First-principles data

formula & theory & remark & result \\
\hline
crystalline Hf$_3$Zr/hafnium silicate, interfacial oxygen 4.5 nm⁻² & DFT (r2SCAN) & a learned potential made the glass; this method failed its lab check & effective gate work function φ$_m$,eff 3.919 eV \\
crystalline titanium carbide/alumina, interfacial oxygen 2 nm⁻² & DFT (r2SCAN) & a learned potential made the glass; this method failed its lab check & effective gate work function φ$_m$,eff 3.562 eV \\
crystalline Zr$_3$NbN$_4$/hafnium oxide & DFT (r2SCAN) & a learned potential made the glass; this method failed its lab check & effective gate work function φ$_m$,eff 3.360 eV \\
crystalline Mo3Ni on amorphous Al2O3 with 7 O/nm² between them & DFT (r2SCAN) & a learned potential made the glass; this method failed its lab check & effective gate work function φ$_m$,eff 4.840 eV \\
crystalline Tc$_3$Nb/hafnium silicate & DFT (r2SCAN) & a learned potential made the glass; this method failed its lab check & effective gate work function φ$_m$,eff 4.483 eV \\
crystalline molybdenum mononitride/hafnium oxide & DFT (r2SCAN) & a learned potential made the glass; this method failed its lab check & effective gate work function φ$_m$,eff 4.069 eV \\
crystalline VW on amorphous Al2O3 with 4.5 O/nm² between them & DFT (r2SCAN) & a learned potential made the glass; this method failed its lab check & effective gate work function φ$_m$,eff 4.406 eV \\
crystalline YZrN2 on amorphous HfO2 with 2 O/nm² between them & DFT (r2SCAN) & a learned potential made the glass; this method failed its lab check & effective gate work function φ$_m$,eff 3.680 eV \\
Ir$_3$Sr/zirconia & DFT (r2SCAN) & a learned potential made the glass; this method failed a lab check: effective work function on HfO₂ & effective gate work function φ$_m$,eff 3.657 eV \\
crystalline nickel/alumina & DFT (r2SCAN) & a learned potential made the glass; this method failed its lab check & effective gate work function φ$_m$,eff 4.856 eV \\
AuCd/hafnium oxide & DFT (r2SCAN) & a learned potential made the glass; this method failed a lab check: effective work function on HfO₂ & effective gate work function φ$_m$,eff 4.089 eV \\
Mg3In on amorphous Al2O3 & DFT (r2SCAN) & a learned potential made the glass; this method failed a lab check: effective work function on HfO₂ & effective gate work function φ$_m$,eff 3.509 eV \\
ScTa/alumina & DFT (r2SCAN) & a learned potential made the glass; this method failed a lab check: effective work function on HfO₂ & effective gate work function φ$_m$,eff 3.566 eV \\
largely disordered Cr$_3$Tl/alumina, interfacial oxygen 7 nm⁻² & DFT (r2SCAN) & a learned potential made the glass; this method failed its lab check & effective gate work function φ$_m$,eff 4.727 eV \\
Zr$_3$Mn/zirconia & DFT (r2SCAN) & a learned potential made the glass; this method failed a lab check: effective work function on HfO₂ & effective gate work function φ$_m$,eff 3.678 eV \\
AuCr/alumina & DFT (r2SCAN) & a learned potential made the glass; this method failed a lab check: effective work function on HfO₂ & effective gate work function φ$_m$,eff 4.564 eV \\
largely disordered BaNi on amorphous HfSiO4 with 4.5 O/nm² between them & DFT (r2SCAN) & a learned potential made the glass; this method failed its lab check & effective gate work function φ$_m$,eff 3.473 eV \\
crystalline Au3Cu on amorphous Al2O3 & DFT (r2SCAN) & a learned potential made the glass; this method failed its lab check & effective gate work function φ$_m$,eff 5.061 eV \\
crystalline NbWC$_2$/alumina & DFT (r2SCAN) & a learned potential made the glass; this method failed its lab check & effective gate work function φ$_m$,eff 4.091 eV \\
AuPt/hafnium silicate & DFT (r2SCAN) & a learned potential made the glass; this method failed a lab check: effective work function on HfO₂ & effective gate work function φ$_m$,eff 5.340 eV \\
crystalline Cr$_3$Ru/hafnium oxide, interfacial oxygen 2 nm⁻² & DFT (r2SCAN) & a learned potential made the glass; this method failed its lab check & effective gate work function φ$_m$,eff 4.104 eV \\
Hf3Co on amorphous SiO2 & DFT (r2SCAN) & a learned potential made the glass & effective gate work function φ$_m$,eff 3.742 eV; work function of the metal surface exposed by separating the interface 3.498 eV \\
Ir$_3$Sr/silica & DFT (r2SCAN) & a learned potential made the glass & effective gate work function φ$_m$,eff 3.073 eV; work function of the metal surface exposed by separating the interface 2.323 eV; rigid work of separation 1.490 J/m² \\
crystalline palladium/alumina, interfacial oxygen 2 nm⁻² & DFT (r2SCAN) & a learned potential made the glass; this method failed its lab check & effective gate work function φ$_m$,eff 6.096 eV \\